Computed values

crystal & space group & case & method & remark & calculated energy band gap [eV] \\
\hline
HfSSe & P3m1 & (0001) biaxial strain, ε = -3.6% & HSE06 hybrid DFT & doubtful: the step to a band edge, which was taken from another method's bands, may not hold here & 0.57 \\
Pd$_5$InAs & P4/mmm & (001) biaxial strain, ε = +2% & SCAN & - & 0.00 \\
Os4GeSi3 & R3 & +1.5% biaxial strain in the (11-20) plane & DFT-LDA & - & 0.32 \\
ordered Ge$_{0.25}$Si$_{0.75}$ & P3m1 & - & DFT (PBEsol) & - & 0.33 \\
Ga$_3$Al$_3$NAs$_5$ & Pmm2 & (001) biaxial strain, ε = +1.6% & optB88-vdW & - & 0.47 \\
YGaN$_2$ & P3m1 & lattice parameters set to InGaN$_2$ values & HSEsol & - & 2.22 \\
InLiO & P4/mmm & (110) biaxial strain, ε = +1.6% & DFT-LDA & - & 0.00 \\
Ge3CO8 & C2 & on the lattice of Si3CO8 & DFT-LDA & - & 3.34 \\
TaMoW$_2$ & F-43m & - & DFT-LDA & - & 0.00 \\
AgIn2Sn2 & I4mm & -2.25% biaxial strain in the (001) plane & PBE+D3(BJ) & - & 0.00 \\
ordered Sc$_{0.5}$In$_{0.5}$N & R-3m & - & HSE06 hybrid DFT & - & 3.06 \\
hexagonal-diamond Ge & - & - & HSE06 hybrid DFT & - & 0.40 \\